First-principles data

r2SCAN meta-GGA run on Mn5Co6Ga in P-3m1 finished: bulk modulus = 185 GPa